{"compound": "hydroxylated m-HfO2(001) [7.6 bridging OH nm⁻²]", "system": "etch step *Hf + *OH + HF(g) + NH3(g) → *Hf-F + H2O(g) + NH3(g) (HF turning OH into H2O, with NH3 as the proton's relay), 1.06 nm² cell", "method": "r2SCAN+rVV10", "remark": "not checked against measurements; a barrierless path may exist; a higher saddle may lie on the way; the saddle covers only a later part of the step", "Ea from the initial state of the path [eV]": 0.39, "transition-state energy relative to the separated reactants [eV]": -1.67}
{"compound": "β-Si3N4(0001) surface with 6.0 NH2 and 6.0 NH groups per nm²", "system": "etch step (*N)2GeF2 + HF(g) → (*N)GeF3···*NH (HF adding across the Ge-N back bond; once the site has reacted with 1 HF; Ge in place of the reacting Si atom; the site also has a dative bond to *NH2), 1.50 nm² cell", "method": "transition-state theory on rev-vdW-DF2//r2SCAN+rVV10", "remark": "r2SCAN+rVV10 missed its lab check on barriers", "lg(r/s⁻¹) per free surface site at 250 °C, starting from the gas at a pressure of 1 Torr": 3.3, "lg(r/s⁻¹) per free surface site at 600 °C, starting from the gas at a pressure of 1 Torr": 2.8, "common logarithm of the elementary-step rate constant in s⁻¹ at 25 °C, referenced to the adsorbed state": 0.3, "common logarithm of the elementary-step rate constant in s⁻¹ at 250 °C, referenced to the adsorbed state": 5.5, "common logarithm of the elementary-step rate constant in s⁻¹ at 600 °C, referenced to the adsorbed state": 8.2}
{"compound": "reaction Ir(CH2CHCHCH2)(Cp)* → Ir(cyclo[CCHCHCHCH])(CH2CHCHCH2)* + H* on Ir(211) precovered with 7.7 NH per nm²", "system": "1.82 nm² cell", "method": "optB88-vdW//rev-vdW-DF2", "remark": "the same calculation in rev-vdW-DF2 missed its lab check on clean surfaces' barriers", "transition-state energy relative to the adsorbed reactant [eV]": 1.31, "change in transition-state energy from the clean surface, with both energies relative to the gas [eV]": 3.28}
{"compound": "monoclinic HfO2(010) between TiN(001) electrodes with 7.5 more O per nm²", "system": "O atom (bonded to 1 H at 1.01 Å, 1 Ti at 2.05 Å and 2 Hf at 2.33 to 2.34 Å; bonded to the added H; 2.2 Å into the monoclinic HfO2(010) from the electrode's outer plane) at H on O's site (2.0 Å into the monoclinic HfO2(010) from the electrode's outer plane) in a stack", "method": "r2SCAN ΔSCF", "remark": "atoms' shifts narrowly missed their lab check; one small model of the interface; includes a wider rearrangement of the stack; atoms move off their sites; the shift's zero is unsure by a few tenths of an eV", "O 1s binding energy shift referenced to the average in defect-free monoclinic HfO2(010) at 3–5.5 Å from the metal [eV]": 0.41}
{"compound": "homogeneous gas-phase protolytic reaction between Zr(NH2)2Cl2 and NH3 producing Zr(NH2)3Cl and HCl", "method": "ωB97M-V//ωB97X-D3(BJ)", "remark": "this method missed its lab check on transition metals' reaction enthalpies", "enthalpy of reaction at 298 K [kJ mol⁻¹]": 92.6, "Gibbs free energy of reaction at 100 °C and 1 bar [kJ mol⁻¹]": 95.3, "Gibbs free energy of reaction at 200 °C and 1 bar [kJ mol⁻¹]": 95.3, "Gibbs free energy of reaction at 300 °C and 1 bar [kJ mol⁻¹]": 95.1, "Gibbs free energy of reaction at 400 °C and 1 bar [kJ mol⁻¹]": 94.7}
{"compound": "amorphous ternary oxide containing indium and gallium in a mole ratio of 1 to 1", "system": "O atom (bonded to 3 In and 1 Ga; 3.65 Å from the defect) at an O vacancy with one H 3.2 Å away (charge -1; as H on metal; the missing O was bonded to 1 In and 2 Ga; the metals nearest to the vacant site are In at 1.7 Å, Ga at 1.7 Å, Ga at 2.2 Å, Ga at 2.6 Å and Ga at 3.5 Å)", "method": "r2SCAN", "remark": "such values missed their lab check; a learned potential made the glass; metals trap two of the electrons, and in HSE06 such forms are almost never as stable as charge +1; includes a lasting rearrangement of the glass", "NQCC C_Q for ¹⁷O [MHz]": 2.77, "asymmetry parameter η of the electric field gradient tensor": 0.81}
{"compound": "CH2C(CH2)NC adsorbed on Ni-terminated δ-Ni2Si(100) (axes b < a < c) precovered with 7.6 Si per nm²", "system": "1.05 nm² cell", "method": "rev-vdW-DF2", "remark": "this method missed its lab check on clean surfaces", "formation energy relative to CH4(g), NH3(g) and H2(g) [eV]": 5.13, "change in adsorption energy relative to the clean surface (positive = weaker binding) [eV]": 0.30}
{"compound": "one Ga atom on free-standing monolayer 1H-MoS2 with two neighbouring empty S columns", "system": "where it lands", "method": "r2SCAN+rVV10", "d_min(Ga–S) [Å]": 2.83}
{"compound": "HfS2-supported HfSSe layer (Se-Hf-S bottom to top) in AbC BcA registry", "system": "sites lettered from the bottom, anions in capitals, strained to a common lattice", "method": "LDA", "remark": "not checked against measurements", "valence band edge referenced to the upper vacuum level [eV]": -5.705, "vacuum-aligned CBM (top-side vacuum reference) [eV]": -5.433}
{"compound": "the reaction CO* → C* + O* on Al/Co-terminated CoAl(110) precovered with 6.6 CO per nm²", "system": "0.91 nm² cell", "method": "rev-vdW-DF2", "remark": "not checked against measurements; the layer rearranges into a higher form than its reference, and a lower one may exist", "reaction energy E_rxn, non-interacting separate adsorbates [eV]": -0.09}
{"compound": "β-Ga2O3", "space_group": "C2/m", "system": "Fe on Ga's site next to Si on Ga's site, charge +1, spin 5/2, on the Ga site with 4 O at a mean 1.84 Å and the Ga site with 6 O at a mean 2.00 Å, about Cs symmetry, nucleus: O with 2 Ga at 1.83 to 1.94 Å and 1 Fe at 1.95 Å, 1.95 Å from the atom with the most spin, mean of 2 alike", "method": "DD-PBE0 on HSE06 geometries", "¹⁷O A_iso [MHz]": -13.3, "uniaxial hyperfine constant b of the oxygen-17 nucleus (A∥ = a + 2b) [MHz]": -2.60, "¹⁷O quadrupole coupling constant [MHz]": 4.41, "spin density integrated over the atom's Voronoi cell [electrons]": 0.137}
{"compound": "amorphous In-Ga oxide (In:Ga = 3:1)", "system": "O atom (bonded to 3 In and 1 Ga at 1.88 to 2.33 Å), defect-free, quenched sample 5", "method": "HSE06 on r2SCAN geometries", "remark": "such values missed their lab check; a learned potential made the glass", "NQCC C_Q for ¹⁷O [MHz]": -2.34}
{"compound": "hydroxylated α-Al2O3(0001), with 15.3 bridging OH per nm²", "system": "reaction O-H* + ZrI4 → O-ZrI3* + HI (first ligand exchange), 1.37 nm² cell", "method": "rev-vdW-DF2//r2SCAN+rVV10", "remark": "r2SCAN+rVV10 missed its lab check on barriers; a higher saddle may lie on the way; a lower path may exist", "activation energy Ea measured from the adsorbed state [eV]": 1.67, "transition-state energy relative to the separated reactants [eV]": -0.98, "reverse activation energy relative to the adsorbed products [eV]": 0.75}
{"compound": "InAlP2", "space_group": "P-4m2", "system": "Sc on Al's site", "method": "HSE06", "nearest-neighbour Sc–P distance, charge state 0 [Å]": 2.53, "magnitude of the Sc displacement from its lattice site for defect charge 0 [Å]": 0.01}
{"compound": "4H-SiC", "system": "O-Ti pair (O_i–Ti_Si), 4H polytype, charge -2, on the Si site with 4 C at 1.88 to 1.89 Å", "method": "r2SCAN", "remark": "such values missed their lab check", "mean initial-state C 1s binding energy shift of 3 atoms at 2.0 Å from the defect centre, relative to the pristine crystal [eV]": -1.54, "mean initial-state Si 2p binding energy shift of 3 atoms at 2.3 Å from the defect centre, relative to the pristine crystal [eV]": -0.74, "mean initial-state C 1s binding energy shift of 2 atoms at 2.9 Å from the defect centre, relative to the pristine crystal [eV]": -1.31, "mean initial-state C 1s binding energy shift of 2 atoms at 3.0 Å from the defect centre, relative to the pristine crystal [eV]": -1.30, "mean initial-state Si 2p binding energy shift of 2 atoms at 3.3 Å from the defect centre, relative to the pristine crystal [eV]": -0.78, "initial-state chemical shift of the carbon 1s binding energy for one atom 3.6 Å from the centre of the defect, referenced to the perfect lattice [eV]": -0.46}
{"compound": "amorphous SiO2 with 1.4 free OH per nm²", "system": "ligand transfer O* + BF3 → O-BF2* + F*, which hands F to a top Si atom (originally bonded to 4 O), 1.45 nm² cell", "method": "transition-state theory on HSE06-D3(BJ)//r2SCAN+rVV10", "remark": "not checked against measurements; one patch of a glass that a learned potential made; the site is in a strained three-membered ring; the surface is metastable, as it has a lower form", "lg(r/s⁻¹) per free surface site at 150 °C, starting from the gas at a pressure of 1 Torr": 2.2, "lg(r/s⁻¹) per free surface site at 250 °C, starting from the gas at a pressure of 1 Torr": 2.0, "lg(r/s⁻¹) per free surface site at 350 °C, starting from the gas at a pressure of 1 Torr": 1.8, "common logarithm of the elementary-step rate constant in s⁻¹ at 150 °C, referenced to the adsorbed state": 8.4, "common logarithm of the elementary-step rate constant in s⁻¹ at 250 °C, referenced to the adsorbed state": 9.1, "common logarithm of the elementary-step rate constant in s⁻¹ at 350 °C, referenced to the adsorbed state": 9.6}
{"compound": "initially bare Al(100), after adsorbing 9.4 N per nm²", "system": "1.27 nm² cell", "method": "RPBE//r2SCAN+rVV10", "remark": "a rebuilt layer, which a real surface needn't reach; r2SCAN+rVV10 missed its lab check on level shifts", "work function [eV]": 3.59, "Φ(modified) − Φ(unmodified) [eV]": -0.65}
{"compound": "amorphous ternary oxide containing gallium and zinc in a mole ratio of 5 to 1", "system": "Zn atom (with a share of the trapped electrons; neighbours O at 2.00, 2.08 and 2.18 Å; nearest metal Ga at 2.51 Å; 2.6 Å from the defect) at interstitial H (charge -1; as a hydroxyl; nearest metals Ga at 2.4 Å, Ga at 2.6 Å, Zn at 2.6 Å, Ga at 2.7 Å and Zn at 2.9 Å)", "method": "r2SCAN", "remark": "not checked against measurements; a learned potential made the glass; metals trap two of the electrons; includes a lasting rearrangement of the glass; without the cell's charged background, about 0.2 eV higher per unit of positive charge; with the core hole its sign may differ", "initial-state ΔBE(Zn 1s) vs. the Zn mean in the defect-free film [eV]": 1.30, "Zn 1s binding energy shift in the initial-state approximation, relative to the same atom without the defect [eV]": 0.90}
{"compound": "monoclinic (P21/c) Hf0.25Zr0.75O2 with La on 6.25% of the cation sites and compensating vacancies on 1.56% of the O sites", "system": "stress-free, one quasi-random Zr23Hf7La2O63 cell", "method": "LDA", "remark": "not checked against measurements", "average high-frequency dielectric constant ε∞": 5.21}
{"compound": "AlN", "system": "Ti-Hf pair (Ti_Al–Hf_Al), charge 0, spin 1, about C1 symmetry, nucleus: Al with 4 N at 1.82 to 1.90 Å, 3.23 Å from the atom with the most spin", "method": "HSE06", "remark": "the isotropic part lacks core polarization", "smallest-magnitude principal value of the ²⁷Al hyperfine tensor [MHz]": 19.5, "intermediate-magnitude principal value of the ²⁷Al hyperfine tensor [MHz]": 20.0, "principal ²⁷Al hyperfine coupling of largest magnitude [MHz]": 23.6}
{"compound": "bare Mo(110) surface", "system": "Cr atom (bonded to 6 C) of intact adsorbed Cr(CO)6, coverage 0.89 per nm²", "method": "RPBE ΔSCF on r2SCAN+rVV10 geometries", "remark": "not checked against measurements; less sure for a transition metal in a compound", "EB(Cr 2p3/2) + Φ(adsorbate-free surface) − EB(Cr 2p3/2 of Cr bonded to 6 C in gas-phase Cr(CO)6) [eV]": -2.75}
{"compound": "a-In-Ga-Zn-O (In:Ga:Zn = 1:4:1) containing an O_i defect", "system": "mean over sites", "method": "DD-PBE0 + transition-state theory with r2SCAN prefactors", "remark": "a learned potential made the glass; not checked against measurements; it may sooner change its charge at some sites; a lower hop is often missed; leaves out hops that are too fast for the theory, which lowers the mean", "log10 of the excess oxide-ion jump frequency per second via the lowest-barrier path, q = -2, at 100 °C": 0.1, "log10 of the excess oxide-ion jump frequency per second via the lowest-barrier path, q = -2, at 250 °C": 3.7, "log10 of the excess oxide-ion jump frequency per second via the lowest-barrier path, q = -2, at 400 °C": 5.8}
{"compound": "gas-phase reaction HfCpCl3 + Si(OH)(OSiH3)3 → Hf(OH)Cl3 + Si(OSiH3)3(cyclo[CHCHCHCHCH])", "system": "second reactant: a molecular model of a lone silanol; surface modeled: silica", "method": "ωB97M-V//ωB97X-D3(BJ)", "remark": "not checked against measurements; the saddle lies below the separated products; another of the model's groups binds in the highest saddle, which may lie too low", "Δ‡H at 298 K (singlet PES, referenced to separated reactants) [kJ mol⁻¹]": 104.3}
{"compound": "gaseous Sc(NH2)(OiPr)2⁺", "system": "doublet, cation of: amidodiisopropoxoscandium", "method": "ωB97X-D3(BJ)", "zero-point energy correction [eV]": 6.013}
{"compound": "wurtzite ZnO", "space_group": "P63mc", "system": "Li on Zn's site next to Mg on Zn's site, charge 0, spin 1/2, about Cs symmetry, nucleus: O with 4 Zn at 1.95 to 1.99 Å, 3.05 Å from the atom with the most spin, mean of 2 alike", "method": "HSE06", "¹⁷O A_iso [MHz]": -4.05, "uniaxial hyperfine constant b of the oxygen-17 nucleus (A∥ = a + 2b) [MHz]": -7.97, "¹⁷O quadrupole coupling constant [MHz]": -0.97, "ηQ": 0.24, "spin density integrated over the atom's Voronoi cell [electrons]": 0.044, "s-orbital spin population in the atom's PAW sphere [electrons]": 0.001}
{"compound": "wurtzite GaN", "space_group": "P63mc", "system": "As on N's site next to Sc on Ga's site, charge +2, spin 1, about Cs symmetry, nucleus: Ga with 3 N at 1.89 to 1.91 Å and 1 As at 2.41 Å, 2.41 Å from the atom with the most spin, mean of 2 alike", "method": "HSE06", "remark": "the isotropic part lacks core polarization", "principal value of A(⁶⁹Ga) closest to zero [MHz]": -51.2, "⁶⁹Ga principal hyperfine coupling constant (second largest in magnitude) [MHz]": -95.0, "gallium-69 hyperfine parameter along the principal axis of strongest coupling [MHz]": -95.8}
{"compound": "one Ca atom on free-standing pristine monolayer 1T-ZrS2", "method": "r2SCAN+rVV10", "remark": "not checked against measurements; may not be converged; assumes that the spin changes freely", "energy barrier for passing through the monolayer from the landing site [eV]": 4.82}
{"compound": "zinc blende GaN with Be on 16.7% of the cation sites and Hf on 16.7% of the cation sites", "system": "stress-free, one quasi-random Ga32Be8Hf8N48 cell", "method": "LDA", "remark": "not checked against measurements", "lattice parameter a [Å]": 4.447}
{"compound": "GaAs", "system": "interstitial Ru atom, net spin 1 μB at charge +1 and 2 μB at charge 0", "method": "HSE06 + one-dimensional multiphonon theory", "remark": "from an extrapolated curve; other routes probably dominate; such values missed their lab check badly, and real capture can be far faster", "direct NMP hole capture cross section, 300 K, charge state 0 [cm²]": 1.2e-21, "direct NMP hole capture cross section, 150 K, charge state 0 [cm²]": 1.4e-23, "direct NMP hole capture cross section, 450 K, charge state 0 [cm²]": 9.6e-21, "direct multiphonon rate coefficient for hole capture at T = 300 K into the defect with initial charge q = 0 [cm³/s]": 1.9e-14, "Ea(σp) near 300 K, q = 0 before capture [eV]": 0.15}
{"compound": "zircon-type HfSiO4", "system": "N-La pair (N_O–La_Hf), in its lowest form at each charge", "method": "DD-r2SCAN", "remark": "the supercell may bias an open shell's anisotropy; not checked against measurements", "minimum principal component of the elastic dipole tensor for q = 0 (positive = expansive) [eV]": 28.1, "intermediate principal elastic dipole component, charge 0 (sign convention: positive = expansive) [eV]": 29.9, "elastic dipole tensor, max. principal value (q = 0, > 0 for expansion) [eV]": 35.4}
{"compound": "m-ZrO2(-111) fluorinated to 18.0 F per nm²", "system": "ligand transfer F* + SOCl2 → Cl* + SOFCl, which hands Cl to a top Zr atom (originally bonded to 5 F and 3 O), 1.33 nm² cell", "method": "HSE06-D3(BJ)//r2SCAN+rVV10", "remark": "r2SCAN+rVV10 missed its lab check on barriers; a lower path may exist; the barrier may be largely the molecule's release from another site; the products lie above the transition state; the saddle covers only part of the step; the saddle may be that of another motion; the starting site has a lower form; the surface is metastable, as it has a lower form", "Ea from the adsorbed state [eV]": 0.93, "transition-state energy relative to the separated reactants [eV]": 0.05}
{"compound": "the reaction SiCl3OCH(CH3)2* → SiCl2OCH(CH3)2* + Cl* on Si/Ti-terminated Ti5Si3(0001)", "method": "harmonic transition-state theory on optB88-vdW//rev-vdW-DF2", "remark": "the same calculation in rev-vdW-DF2 missed its lab check on barriers; the program warned about an electronic state; an earlier saddle may be higher; further bonds break past the saddle", "log10 of the forward rate coefficient in s⁻¹ at 200 °C": 12.8, "log10 of the forward rate coefficient in s⁻¹ at 300 °C": 12.7, "log10 of the forward rate coefficient in s⁻¹ at 400 °C": 12.7, "base-10 logarithm of the per-site reverse rate constant in s⁻¹ at 300 °C and unit coverages": -6.3, "log10 of the reaction probability per gas-surface collision at 300 °C": 0.0}